compound	system	method	remark	length of the Rh–H bond [angstrom]	shortest Rh–Rh bond length [angstrom]	maximum Rh–Rh bond length [angstrom]	Rh–Si bond length to the adsorbate [angstrom]
bare Rh(111)	surface Rh atom (bonded to H and 9 Rh, and to Si of the adsorbate; 0.1 Å above the adsorbate-free surface's top heavy atom; one of 4 alike) beside reacted Si2H6 (split into H2Si2 (on Rh) and 4 × H (on Rh)), coverage 1.01 per nm²	r2SCAN+rVV10	other products may be lower	1.80	2.67	2.78	2.28